Simulation summary

electron-induced cleavage of a free Co(CO)(NO)(N2) molecule into neutral Co(CO)(NO), the N2⁺ fragment ion and 2 outgoing electrons by r2SCAN-D4//ωB97X-D3(BJ) (remark: not checked against measurements) → thermochemical threshold energy at 0 K 16.53 eV
reaction AlCl(NCO)(g) + e⁻ → AlCl(g) + NCO⁻(g) by r2SCAN-D4//ωB97X-D3(BJ) (remark: not checked against measurements) → thermochemical threshold energy at 0 K 0.04 eV
gas-phase DEA reaction ZrCl4(PH3) + e⁻ → ZrCl3(PH3)⁻ + Cl by B2GP-PLYP-D3(BJ)//ωB97X-D3(BJ) (remark: not checked against measurements) → thermochemical threshold energy at 0 K 3.46 eV
Cl-atom loss on electron ionization of gaseous InCl(OH) (products: In(OH)⁺ + Cl + 2 e⁻) by r2SCAN-D4//ωB97X-D3(BJ) (remark: not checked against measurements) → thermochemical threshold energy at 0 K 11.16 eV
gas-phase dissociative electron attachment e⁻ + In(CH2tBu)Cl2 → InCl2 + CH2tBu⁻ by r2SCAN-D4//ωB97X-D3(BJ) (remark: not checked against measurements) → thermochemical threshold energy at 0 K 2.42 eV
gas-phase DEA pathway from SnF4(NH3) to F plus a SnF3(NH3)⁻ ion consisting of weakly bound subunits by B2GP-PLYP-D3(BJ)//ωB97X-D3(BJ) (remark: not checked against measurements) → thermochemical threshold energy at 0 K 1.16 eV
the gas-phase dissociative ionization e⁻ + Co(C2H4)2 → Co(C2H4)⁺ + C2H4 + 2 e⁻ by ωB97M-V//ωB97X-D3(BJ) (remark: not checked against measurements; unsure, as CCSD(T) disagrees; the double hybrid and the other functionals disagree; spin-contaminated) → thermochemical threshold energy at 0 K 7.65 eV
Cl-atom loss on electron ionization of gaseous OsOCl3 (products: OsOCl2⁺ + Cl + 2 e⁻) by CCSD(T)//ωB97X-D3(BJ) (remark: not checked against measurements; some of this molecule's thresholds have a large triples correction) → thermochemical threshold energy at 0 K 11.59 eV